Calculations on the point defect As_O in monoclinic Ga2O3 (charge +1, on the O site with 3 Ga at 1.84 to 1.94 Å, atom: Ga with 3 O at 1.85 to 1.90 Å and 1 As at 2.29 Å, 2.3 Å from the defect) with HSE06 ΔSCF on r2SCAN geometries (remark: such values missed their lab check, which had only other elements) yield a Ga 2p binding energy shift with respect to the corresponding site in the pristine bulk of 0.33 eV and a Ga 2p XPS chemical shift vs. the mean of all gallium sites in the defect-free crystal of 0.29 eV.
Calculations on a Ga atom (with a share of the trapped electrons; neighbours O at 1.85, 1.90 and 1.93 Å; nearest metal In at 2.91 Å; 3.12 Å from the defect) at an O vacancy holding one H (charge -1; as H on metal; the missing O was bonded to 2 In and 1 Ga; nearest metals In at 1.9 Å, In at 2.5 Å, Ga at 3.1 Å, Ga at 3.7 Å and Ga at 3.8 Å) in am-InGaZnO4 with LAK ΔSCF on r2SCAN geometries (remark: not checked against measurements; a learned potential made the glass; it may ionize in a larger cell; metals trap two of the electrons, and in HSE06 such forms are almost never as stable as charge +1; without the cell's charged background, about 0.2 eV higher per unit of positive charge) yield a Ga 2p core-level binding energy shift relative to the Ga average in the defect-free film of -1.15 eV.